Simulation summary

Calculations on Ga_Si near the Si3N4/Al0.25Ga0.75N polar-face interfaces (1.9 Å into the amorphous Si3N4 from interface 1, the metal face, (0001), of Al0.25Ga0.75N against Si3N4, at a site bonded to 4 N) with hybrid DFT (HSE06) (remark: one site in one model; a metastable level; includes a wider rearrangement of the stack; involves a charge at which the stack's own anions bond to each other; the defect moves or rebonds away from this site; this method missed its lab check; includes rebonding) yield a mass-weighted distortion ΔQ (+1/0) of 23.7 amu^½ Å. Calculations on an O atom (neighbours Zn at 1.91 Å (which has 4 O), Zn at 1.96 Å (3 O), Zn at 2.03 Å (4 O), In at 2.16 Å (5 O); 2.51 Å from the defect) at an O vacancy (charge 0; the missing O was bonded to 1 In and 3 Zn; nearest metals Zn at 1.7 Å, Zn at 1.7 Å, Zn at 1.7 Å, In at 2.5 Å and In at 3.4 Å) in amorphous In-Zn oxide (In:Zn = 1:5) with r2SCAN with half a core hole (remark: such values missed their lab check; a learned potential made the glass) yield a change in oxygen K-edge X-ray absorption onset energy from that of the same atom without the defect of -0.57 eV and a change in oxygen K-edge X-ray absorption centroid energy from that of the same atom without the defect of -0.29 eV. Calculations on a near-interfacial O_i defect in the SiO2-on-4H-SiC(11-20) structure (3.5 Å into the amorphous SiO2 from interface 1, bonded to 1 O + 1 Si at charge +1, bonded to 2 Si at charge -2) with HISS (remark: one site in one model; a metastable level in HSE06; the defect moves or rebonds away from this site; not converged with the cell's size; the same calculation in HSE06 missed its lab check) yield a thermodynamic transition level ε(0/-1) relative to the 4H-SiC valence band maximum of 1.78 eV. With harmonic transition-state theory on r2SCAN+rVV10//rev-vdW-DF2, we obtain for the bond-breaking step BH3* → BH2* + H* on fluorine-precovered iridium (211), 14.6 F nm⁻² (1.09 nm² cell) (remark: the same calculation in rev-vdW-DF2 missed its lab check on clean surfaces' barriers; the layer has a lower arrangement that the search missed; the barrier may be far too high, as the path may not begin at the reactant's lowest pose; the saddle has no imaginary mode on a rigid slab; the layer rearranges into a higher form than its reference, and a lower one may exist; any barrier to entering the layer is left out; the saddle is mainly another motion than the bond's breaking) a decadic logarithm of the reactive sticking coefficient at 300 °C in the absence of blocking by the layer of 0.0. Calculations on cleavage along a (0001) plane doped with Ca at Co sites in Co [P6_3/mmc, hexagonal] (4.78 Ca per nm² or 1 per 4 primitive cells of the plane, neutral cell, cut between atomic planes 1.98 Å apart) with DFT-PBEsol yield a traction at a rigid opening displacement of 2.2 Å of 5.83 GPa. Calculations on the reaction Ta(NH3)(Cp)* → Ta(Cp)* + NH3* on N-terminated ε-TaN(10-11) with r2SCAN+rVV10//rev-vdW-DF2 (remark: the same calculation in rev-vdW-DF2 missed its lab check; the barrier may be far too high, as the path may not begin at the reactant's lowest pose) yield an activation barrier relative to the adsorbed reactant of 0.86 eV. With BEEF-vdW + harmonic transition-state theory on rescaled rev-vdW-DF2 geometries and vibrations, we obtain for inward Cl transport at the C54-TiSi2(131) surface terminated by both Si and Ti (axes a < b < c, 1.4 Cl atoms/nm², from its most stable site on the surface to that 2.15 to 4.3 Å deep) (remark: not checked against measurements; rough, as the saddle is mainly a motion of other atoms; the saddle leads to a state with a displaced host atom) a log₁₀ rate constant (s⁻¹) at 200 °C of -62.0, a log₁₀ rate constant (s⁻¹) at 300 °C of -49.2 and a log₁₀ rate constant (s⁻¹) at 400 °C of -40.1. With PW6B95-D3(BJ)//ωB97X-D3(BJ), we obtain for gaseous NiH(SH)Cl2 (remark: spin-contaminated; a species has a lower, rearranged form) a ΔE(singlet → triplet) of 0.6 kJ mol⁻¹. With DFT-PBEsol, we obtain for layered hexagonal AlN held planar, containing substitutional oxygen on 6.25% of anion sites compensated by vacancies on 2.08% of cation sites (clamped to the wurtzite phase's (0001) plane at +1% biaxial strain, Al47N45O3 cell) (remark: the same calculation in HSE06 missed its lab check) a calculated band gap Eg (counting any defect levels) of 3.5 eV. With LAK on r2SCAN geometries, we obtain for a Zn atom (bonded to 5 O; 2.94 Å from the defect) at an O vacancy (charge 0; the missing O was bonded to 4 Zn; nearest metals Zn at 1.5 Å, Zn at 1.6 Å, Zn at 1.7 Å, Zn at 2.9 Å and Zn at 3.2 Å) in amorphous 5:1:6 indium-gallium-zinc oxide (remark: such values missed their lab check; a learned potential made the glass; the sign means little, as η is near 1) a C_Q(⁶⁷Zn) of -24.6 MHz. With hybrid DFT (HSE06), we obtain for a substitutional technetium dopant in Ge-I (net spin 1 μB at charge 0 and 0 μB at charge -1) a total mass-weighted distortion ΔQ (0/-1) of 1.04 amu^½ Å and a maximum ionic displacement between the 0 and -1 charge states of 0.04 angstrom. With PBEsol (partly with r2SCAN force constants) + T-matrix, we obtain for a sodium dopant on a silicon site in beta-SiC (neutral, 3 unpaired electrons) (remark: not checked against measurements; leaves out scattering by the defect's spin or reorientation; the change in the bonds probably reaches beyond the atoms calculated; from a small supercell, whose images affect the defect strongly) a lowest resonance frequency in phonon scattering from the phase shifts, including broad resonances of 5.1 THz. With DFT (r2SCAN), we obtain for a complex of a tin dopant on a silicon site and a sulfur dopant on an oxygen site in low quartz (SiO2) (net spin 1 μB at charge +3 and 0 μB at charge +2, in a metastable form at charge +2) (remark: it has rearranged away from the named sites; one charge is never the lowest (negative U); an unsure charge correction; this method missed its lab check) a (3+/2+) defect level above the top of the valence band of 0.80 eV and a (3+/2+) defect level below the bottom of the conduction band of 5.81 eV. With DFT-PBEsol, we obtain for diffusion of the pair of substitutional Cl and a vacancy on Al sites along the coincidence interface of Al3Sc(111) with Si-terminated 3C-SiC(111) (matched at 4:13 surface cells, rotated by 13.9°, SiC strained by 4.1% and 4.1%) (remark: the same calculation in r2SCAN missed its lab check; an idealized interface; a lower path may exist) a migration energy barrier in the [10-1] direction of 2.19 eV, a migration energy barrier in the [-12-1] direction of 2.19 eV, a lowest-direction migration energy relative to bulk of 0.68 eV and a migration barrier in the easiest direction minus the bulk's, plus the segregation energy of -1.09 eV. With hybrid DFT (HSE06), we obtain for a Si vacancy near the interface between SiO2 and relaxed Si0.5Ge0.5(001) (1.8 Å into the Si0.5Ge0.5 from interface 2, at a site bonded to 1 Ge + 1 O + 2 Si) (remark: one site in one model; one charge is only metastable; the defect moves or rebonds away from this site; includes a wider rearrangement of the stack; this method missed its lab check) a vertical trap level above EV of Si0.5Ge0.5, charge state +2 → +1 of -0.08 eV, a relaxation energy after the vertical transition from charge +2 to +1 of 0.24 eV and a mass-weighted distortion ΔQ (+2/+1) of 3.6 amu^½ Å. With RPBE//r2SCAN+rVV10, we obtain for the ligand transfer Cl* + Si(CH3)3(NMe2) → NMe2* + SiCl(CH3)3, which hands NMe2 to a top Cu atom (originally bonded to 3 Cl) on CuCl (110) surface (1.60 nm² cell) (remark: not checked against measurements; the whole slab distorted, so it may not be the real surface) a ΔE_ads before reaction (negative if bound) of 0.47 eV, a reaction energy before product desorption, relative to the separated reactants of 1.21 eV and a ΔEr between separated reactants and separated products, surface in its lowest-lying structure found of 0.33 eV. With PBEsol on HSE06 geometries, we obtain for a manganese dopant on a gallium site in indium gallium zinc oxide (InGaZnO4) [P2/m, monoclinic] (Ga and Zn ordered in rows, charge -1, spin 5/2, about Cs symmetry, nucleus: Ga with 5 O at 1.84 to 2.22 Å, 3.33 Å from the atom with the most spin, mean of 2 alike) a Voronoi atomic spin population ρ of 0.009 electrons. With harmonic transition-state theory on r2SCAN+rVV10//rev-vdW-DF2, we obtain for the reaction Mo(CH2CHCH2)Cp(CO)2* → Mo(CH2CHCH2)(CO)2* + (Cp)* on Mo(321) precovered with 10.8 NH per nm² (1.67 nm² cell) (remark: the same calculation in rev-vdW-DF2 missed its lab check on clean surfaces' barriers; the path may rise further; only an estimate, as no saddle converged; may be too fast, as any rise to the separated fragments isn't counted) a decadic logarithm of the reactive sticking coefficient at 300 °C in the absence of blocking by the layer of -14.9. With r2SCAN molecular dynamics, we obtain for one impact of a neutral 25 eV Ar atom on hydroxylated monoclinic HfO2(001), with 7.6 bridging OH per nm², after adding 7.6 HF per nm² (incident along the normal, aimed at a point 0.1 Å from the highest Hf atom, on a line that passes 0.70 Å from F at the top and 1.99 Å from H at the top, slab at 0 K, depths below the host's highest atom, negative above it) (remark: the total energy wasn't well conserved; one trajectory, not a mean) a slab KE at t = 447.1 fs of 4.58 eV. Calculations on a surface O atom (bonded to H and Zn, and to Al of the adsorbate; donating an H bond to O; 0.7 Å above the adsorbate-free surface's top heavy atom) beside reacted AlMe3 (split into C2H6Al (on O) and CH3 (on Zn)) on hydroxylated wurtzite ZnO(0001) surface with 5.6 OH per nm² in bridge sites (coverage 0.92 per nm²) with r2SCAN ΔSCF on r2SCAN+rVV10 geometries (remark: its lab check passed, but had no case like this; the slab has an unscreened polarization field; other products may be lower) yield a final-state (screening) contribution to the O 1s binding energy shift from the substrate line of 1.39 eV. Calculations on a Cl atom (in AlCl2; bonded to Al) of reacted AlCl3 (split into AlCl2 (on Ga and N) and Cl (on Ga)) on GaN(10-10) (clean surface) (coverage 1.01 per nm²) with PBEsol ΔSCF on r2SCAN+rVV10 geometries (remark: not checked against measurements; other products may be lower) yield an EB(Cl 2p3/2) − EB(Cl 2p3/2, Cl bonded to Al in AlCl3 gas) of -2.04 eV. With PBEsol + harmonic transition-state theory on rescaled r2SCAN geometries and vibrations, we obtain for diffusion of interstitial argon in zirconium nitride (ZrN) [Fm-3m, cubic] (at rest Ar takes a site of N and pushes that atom out) (remark: not checked against measurements; the small cell strains the interstitial, raising its energy; the small cell strains the saddle, raising its energy; one saddle of the network is mostly a move of host atoms, with an assumed prefactor; most of the impurity would be trapped at vacancies, so a measured diffusivity would be lower) a log₁₀[D(100 °C)/(m² s⁻¹)] of -25.3, a log₁₀[D(400 °C)/(m² s⁻¹)] of -17.2, a log₁₀[D(800 °C)/(m² s⁻¹)] of -13.4, an activation energy for diffusion from the Arrhenius slope at 400 °C of 1.35 eV and a common logarithm of the diffusion frequency factor D₀ in m²/s at 400 °C of -7.1. Calculations on a cadmium dopant on a rhodium site in intermetallic RhAl [Pm-3m, cubic] (rich limits set by the pure elements or spontaneous vacancies, ignoring other compounds) with PBEsol on r2SCAN geometries (remark: not checked against measurements; may not be converged with the cell's size) yield a dissolution energy of Cd from bulk Cd (Rh-rich) of 3.66 eV and a dissolution energy of Cd from bulk Cd (Al-rich) of 1.73 eV. With rev-vdW-DF2 with HSE06 band edges, we obtain for an iodine dopant on an antimony site in cubic AlSb (with the pure elements as reservoirs) (remark: not checked against measurements) a formation energy ΔEf with the Fermi level at the center of the bandgap of 1.56 eV and a thermodynamically stable charge state at EF = E_VBM + Eg/2 of 2 e. Calculations on a zirconium dopant on an indium site in indium aluminum arsenide (InAl3As4) [P-43m, cubic] (an ordered alloy) with DD-RSH-CAM (remark: less sure for a partly filled d or f shell; a lower state may be missing; a charge may not be stable; this method missed its lab check) yield a (0/-) defect level above the top of the valence band of 2.20 eV and a (0/-) defect level below the bottom of the conduction band of 0.06 eV. With r2SCAN with a full core hole, we obtain for an O atom (neighbours Ga at 1.90 Å (which has 5 O), Ga at 1.90 Å (5 O), Ga at 1.95 Å (6 O)) in amorphous Ga2O3 (defect-free, quenched sample 8, 1 eV broadening, energy scale calibrated to ZnO's measured peak) (remark: not checked against measurements; a learned potential made the glass) an O K-edge absorption cross section at the 1st of 4 peaks of 1.17 Mb, a σ_peak (O K-edge, 2nd of 4 peaks) of 0.56 Mb, a peak absorption cross section σ_peak at the oxygen K edge (3rd peak out of 4) of 0.88 Mb and a photoabsorption cross-section σ at O K-edge peak 4 of 4 of 0.54 Mb. Calculations on an O atom (neighbours In at 2.09 Å (which has 5 O), In at 2.18 Å (5 O), In at 2.25 Å (5 O), In at 2.35 Å (5 O); 2.8 Å from the defect) at interstitial H (charge -1; as H on metal; nearest metals In at 1.9 Å, In at 2.2 Å, Ga at 2.9 Å, Zn at 2.9 Å and In at 3.1 Å) in amorphous In-Ga-Zn oxide (In:Ga:Zn = 10:1:1) with LAK ΔSCF on r2SCAN geometries (remark: not checked against measurements; a learned potential made the glass; usually not the lowest form at this charge; without the cell's charged background, about 0.2 eV higher per unit of positive charge) yield an O 1s XPS binding energy shift vs. the mean over O atoms in the defect-free film of 0.10 eV. With LAK on r2SCAN geometries, we obtain for an In atom (bonded to 5 O; to 6 O without the defect; 2.43 Å from the defect) at an O vacancy (charge +2; the missing O was bonded to 4 In; nearest metals In at 2.3 Å, In at 2.4 Å, In at 2.5 Å, In at 2.8 Å and In at 3.0 Å) in amorphous In-Ga oxide (In:Ga = 2:1) (remark: such values missed their lab check, which had only other elements; a learned potential made the glass) a ¹¹⁵In nuclear quadrupole coupling constant (C_Q) of -216 MHz. Calculations on a free-standing (111) slab of polar orthorhombic (Pca21) HfO2 with 6 cation layers (polar axis c, 1×2 cell, with 2 × (OH⁻ added on the positive face and H⁺ added on the negative face), doped with 1 Si for Hf per 90 Å² cell, dopants in the outermost cation layer at the polarization's negative face) with r2SCAN on r2SCAN+rVV10 geometries (remark: not checked against measurements) yield an E_sol (α-cristobalite in, m-HfO2 out) of 0.845 eV per Si. With harmonic transition-state theory on optB88-vdW//rev-vdW-DF2, we obtain for the reaction Ru(CH2CHCHCH2)(PhEt)* → Ru(cyclo[C(CH2CH2)CHCHCHCHCH])(CH2CHCHCH2)* + H* on Ru(10-15) precovered with 5.9 CO per nm² (1.69 nm² cell, PhEt: ethylbenzene) (remark: the same calculation in rev-vdW-DF2 missed its lab check on clean surfaces' barriers; any barrier to entering the layer is left out; may be too fast, as any rise to the separated fragments isn't counted) a decadic logarithm of the reactive sticking coefficient at 300 °C in the absence of blocking by the layer of 0.0. With RPBE, we obtain for B at the Σ7 (111) twist grain boundary in fcc Cu (one solute atom per 1.16 nm²) (remark: only its sign in r2SCAN was checked against measurements) a Rice-Wang embrittlement energy per solute atom, signed negative for embrittlers and positive for cohesion enhancers, solute at its lowest-energy site on either fracture surface of 0.28 eV. With binary-encounter-Bethe (BEB) theory on G0W0 levels//ωB97X-D3(BJ), we obtain for gaseous Ge(SH)2 (name: bis(sulfanyl)germanium) (remark: this method missed its lab check) a peak total electron-impact ionisation cross-section of 12.7 Å².